Simulation summary

Within HSE06 on r2SCAN geometries, a Zn atom (bonded to 5 O; to 4 O without the defect; 2.40 Å from the defect) at interstitial H (charge -1; as a hydroxyl; nearest metals Zn at 2.4 Å, In at 2.5 Å, In at 2.5 Å, Ga at 2.7 Å and Ga at 2.7 Å) in a-InGaZnO (In:Ga:Zn = 2:3:1) (remark: such values missed their lab check; a learned potential made the glass; metals trap two of the electrons, and in HSE06 such forms are almost never as stable as charge +1) is found to have a C_Q(⁶⁷Zn) of 16.1 MHz.
Within r2SCAN with semicore states, a Zn atom (bonded to 4 O at 1.94 to 2.06 Å) (the higher in coupling of 2 such) in Ga-Zn-O in the amorphous phase (Ga:Zn at. ratio 1:5) (quenched sample no. 4, free of defects) (remark: such values missed their lab check; a learned potential made the glass; the sign means little, as η is near 1) is found to have a C_Q(⁶⁷Zn) of 17.2 MHz.
Within HSE06 on r2SCAN geometries, a Zn atom (bonded to 4 O; 3.72 Å from the defect) at an O vacancy (charge 0; the missing O was bonded to 1 In and 3 Zn; nearest metals Zn at 1.3 Å, Zn at 1.5 Å, Zn at 2.1 Å, In at 2.6 Å and In at 3.4 Å) in In-Zn-O in the amorphous phase (In:Zn at. ratio 1:5) (remark: such values missed their lab check; a learned potential made the glass; includes a lasting rearrangement of the glass) is found to have a C_Q(⁶⁷Zn) of 20.4 MHz.
A Zn atom (bonded to 4 O; 2.34 Å from the defect) at interstitial H (charge +1; as a hydroxyl; nearest metals Zn at 2.3 Å, Zn at 2.4 Å, Zn at 2.5 Å, Zn at 2.6 Å and In at 2.8 Å) in a-InGaZnO (In:Ga:Zn = 1:3:6) was studied in r2SCAN (remark: such values missed their lab check; a learned potential made the glass; includes a lasting rearrangement of the glass), where its C_Q(⁶⁷Zn) equals 18.5 MHz and its EFG asymmetry parameter η equals 0.79.
Within LAK on r2SCAN geometries, a Zn atom (bonded to 4 O; 3.46 Å from the defect) at interstitial H (charge -1; as a hydroxyl; nearest metals Zn at 2.3 Å, Ga at 2.5 Å, Ga at 3.1 Å, Zn at 3.4 Å and Ga at 3.4 Å) in Ga-Zn-O in the amorphous phase (Ga:Zn at. ratio 2:1) (remark: such values missed their lab check; a learned potential made the glass; metals trap two of the electrons) is found to have a C_Q(⁶⁷Zn) of 12.4 MHz.
Within HSE06 on r2SCAN geometries, a Zn atom (neighbours O at 1.90, 2.02 and 2.05 Å; H at 1.60 Å; nearest metal Zn at 2.92 Å; 1.6 Å from the defect) at interstitial H (charge -1; as H on metal; nearest metals Zn at 1.6 Å, In at 2.2 Å, Zn at 2.4 Å, In at 3.1 Å and Zn at 3.1 Å) in In-Zn-O in the amorphous phase (In:Zn at. ratio 1:2) (remark: such values missed their lab check; a learned potential made the glass; usually not the lowest form at this charge) is found to have a C_Q(⁶⁷Zn) of -24.7 MHz and an EFG asymmetry parameter η of 0.69.
Within r2SCAN, a Zn atom (bonded to 4 O; 3.29 Å from the defect) at an O vacancy holding one H (charge +1; as H on metal; the missing O was bonded to 3 In and 1 Zn; nearest metals Zn at 2.0 Å, In at 2.3 Å, In at 2.4 Å, In at 2.8 Å and In at 2.8 Å) in a-InGaZnO (In:Ga:Zn = 5:1:6) (remark: such values missed their lab check; a learned potential made the glass) is found to have a C_Q(⁶⁷Zn) of 20.3 MHz and an EFG asymmetry parameter η of 0.69.
A Zn atom (bonded to 4 O; 2.45 Å from the defect) at interstitial H (charge -1; as a hydroxyl; nearest metals Zn at 2.4 Å, Zn at 2.5 Å, Zn at 2.6 Å, Zn at 2.6 Å and Ga at 3.2 Å) in Ga-Zn-O in the amorphous phase (Ga:Zn at. ratio 1:2) was studied in LAK on r2SCAN geometries (remark: such values missed their lab check; a learned potential made the glass; metals trap two of the electrons, and in HSE06 such forms are almost never as stable as charge +1; includes a lasting rearrangement of the glass), where its C_Q(⁶⁷Zn) equals -24.7 MHz.
Within LAK on r2SCAN geometries, a Zn atom (bonded to 4 O at 1.84 to 2.14 Å) in a-InGaZnO (In:Ga:Zn = 1:2:1) (quenched sample no. 6, free of defects) (remark: such values missed their lab check; a learned potential made the glass) is found to have a C_Q(⁶⁷Zn) of -33.0 MHz.
Within r2SCAN, a Zn atom (bonded to 4 O; 2.28 Å from the defect) at interstitial H (charge -1; as a hydroxyl; nearest metals Zn at 2.3 Å, Zn at 2.5 Å, Zn at 2.6 Å, Zn at 2.6 Å and Ga at 2.8 Å) in Ga-Zn-O in the amorphous phase (Ga:Zn at. ratio 1:1) (remark: such values missed their lab check; a learned potential made the glass; metals trap two of the electrons) is found to have a C_Q(⁶⁷Zn) of -18.0 MHz and an EFG asymmetry parameter η of 0.83.
Within r2SCAN with semicore states, a Zn atom (bonded to 4 O at 1.92 to 2.22 Å) in In-Zn-O in the amorphous phase (In:Zn at. ratio 5:1) (quenched sample no. 5, free of defects) (remark: such values missed their lab check; a learned potential made the glass) is found to have a C_Q(⁶⁷Zn) of 28.1 MHz.
A Zn atom (with a share of the trapped electrons; neighbours O at 1.86 and 2.01 Å; H at 2.00 Å; nearest metal In at 2.57 Å; 2.0 Å from the defect) at an O vacancy holding one H (charge -1; as H on metal; the missing O was bonded to 1 In and 3 Zn; nearest metals Zn at 1.7 Å, Zn at 1.9 Å, Zn at 2.0 Å, In at 2.4 Å and Zn at 3.6 Å) in amorphous In-Ga-Zn oxide (In:Ga:Zn = 1:1:4) was studied in r2SCAN (remark: such values missed their lab check; a learned potential made the glass; it may ionize in a larger cell; metals trap two of the electrons, and in HSE06 such forms are almost never as stable as charge +1; includes a lasting rearrangement of the glass), where its C_Q(⁶⁷Zn) equals -29.1 MHz and its EFG asymmetry parameter η equals 0.71.
A Zn atom (bonded to 4 O at 1.92 to 2.04 Å) in In-Zn-O in the amorphous phase (In:Zn at. ratio 2:1) (quenched sample no. 7, free of defects) was studied in r2SCAN with semicore states (remark: such values missed their lab check; a learned potential made the glass), where its C_Q(⁶⁷Zn) equals 18.1 MHz.
Within r2SCAN with semicore states, a Zn atom (bonded to 4 O at 1.94 to 2.17 Å) in In-Zn-O in the amorphous phase (In:Zn at. ratio 1:3) (quenched sample no. 5, free of defects) (remark: such values missed their lab check; a learned potential made the glass) is found to have a C_Q(⁶⁷Zn) of 28.1 MHz.
Within HSE06 on r2SCAN geometries, a Zn atom (bonded to 4 O; 3.38 Å from the defect) at an O vacancy holding one H (charge +1; as H on metal; the missing O was bonded to 3 In; nearest metals In at 1.9 Å, In at 2.3 Å, In at 2.6 Å, Zn at 3.3 Å and Zn at 3.3 Å) in amorphous In-Zn oxide (In:Zn = 1:1) (remark: such values missed their lab check; a learned potential made the glass; includes a lasting rearrangement of the glass) is found to have a C_Q(⁶⁷Zn) of 22.2 MHz.
Within r2SCAN, a Zn atom (bonded to 4 O; 3.07 Å from the defect) at an O vacancy (charge +2; the missing O was bonded to 1 In, 2 Ga and 1 Zn; nearest metals In at 2.1 Å, Zn at 2.3 Å, Ga at 2.4 Å, Ga at 2.4 Å and In at 2.8 Å) in a-InGaZnO (In:Ga:Zn = 1:3:2) (remark: such values missed their lab check; a learned potential made the glass) is found to have a C_Q(⁶⁷Zn) of 19.1 MHz and an EFG asymmetry parameter η of 0.77.
Within HSE06 on r2SCAN geometries, a Zn atom (bonded to 4 O; to 5 O without the defect; 3.76 Å from the defect) at an O vacancy holding one H (charge -1; as H on metal; the missing O was bonded to 2 In and 2 Zn; nearest metals Zn at 1.7 Å, In at 1.8 Å, Zn at 2.0 Å, In at 2.4 Å and In at 3.5 Å) in a-InGaZnO (In:Ga:Zn = 2:1:3) (remark: such values missed their lab check; a learned potential made the glass; it may ionize in a larger cell; metals trap two of the electrons, and in HSE06 such forms are almost never as stable as charge +1) is found to have a C_Q(⁶⁷Zn) of 15.0 MHz.
Within r2SCAN, a Zn atom (bonded to 4 O; 3.77 Å from the defect) at an O vacancy holding one H (charge -1; as H on metal; the missing O was bonded to 3 In; nearest metals In at 1.7 Å, In at 1.7 Å, In at 2.2 Å, Zn at 3.1 Å and Zn at 3.3 Å) in amorphous InGaZnO4 of low density (4.75 g/cm³) (remark: such values missed their lab check; a learned potential made the glass; it may ionize in a larger cell; metals trap two of the electrons, and in HSE06 such forms are almost never as stable as charge +1) is found to have a C_Q(⁶⁷Zn) of 31.8 MHz and an EFG asymmetry parameter η of 0.46.
Within LAK on r2SCAN geometries, a Zn atom (bonded to 4 O; 3.89 Å from the defect) at an O vacancy (charge +2; the missing O was bonded to 1 In and 2 Ga; nearest metals Ga at 2.6 Å, In at 2.6 Å, Ga at 2.8 Å, Ga at 3.0 Å and Ga at 3.2 Å) in amorphous In-Ga-Zn oxide (In:Ga:Zn = 1:4:1) (remark: such values missed their lab check; a learned potential made the glass) is found to have a C_Q(⁶⁷Zn) of 29.9 MHz.
Within LAK on r2SCAN geometries, a Zn atom (neighbours O at 1.83, 1.93 and 2.02 Å; nearest metal In at 3.19 Å; 2.32 Å from the defect) at an O vacancy (charge +2; the missing O was bonded to 2 In and 2 Zn; nearest metals Zn at 2.3 Å, In at 2.3 Å, In at 2.3 Å, Zn at 2.8 Å and Zn at 3.2 Å) in amorphous In-Ga-Zn oxide (In:Ga:Zn = 1:1:2) (remark: such values missed their lab check; a learned potential made the glass) is found to have a C_Q(⁶⁷Zn) of 51.1 MHz and an EFG asymmetry parameter η of 0.69.
Within r2SCAN, a Zn atom (bonded to 3 O and 1 H; to 4 O without the defect; 1.73 Å from the defect) at an O vacancy holding two H (charge 0; as two H on metals; the missing O was bonded to 2 In and 2 Zn; nearest metals In at 2.1 Å, Zn at 2.3 Å, In at 2.4 Å, Zn at 2.6 Å and Zn at 3.7 Å) in a-InGaZnO (In:Ga:Zn = 5:1:3) (remark: such values missed their lab check; a learned potential made the glass) is found to have a C_Q(⁶⁷Zn) of -36.3 MHz and an EFG asymmetry parameter η of 0.43.